Calculated properties

[DFT-r2SCAN] Nb3W5 [R-3m], (0001) slab: specific surface energy = 3.35 J/m^2
[r2SCAN+rVV10] Tm4GaS3 [I4/mmm]: ρ = 8.41 g/cm^3, E_hull (compound itself excluded from the hull) = -8 meV per atom, total DOS at the Fermi energy = 0.21 per eV per atom
[r2SCAN+rVV10] BaGe3 [P63/mmc]: formation enthalpy = -0.42 eV/atom
[r2SCAN+rVV10] HgZn3Se4 [P-43m], (110) slab: specific surface energy = 0.47 J/m^2
[DFT-r2SCAN] Ga4SnC4 [P63mc]: total magnetic moment per atom = 0.00 Bohr magnetons per atom
[r2SCAN+U] Ni2CrO2(BO3) [Pbam]: formation enthalpy = -2.01 eV/atom
[r2SCAN+rVV10] CsLuCdTe3 [Cmcm]: formation enthalpy = -1.24 eV/atom
[DFT-r2SCAN] V8N [P42/mnm], (221) surface: specific surface energy = 2.84 J/m^2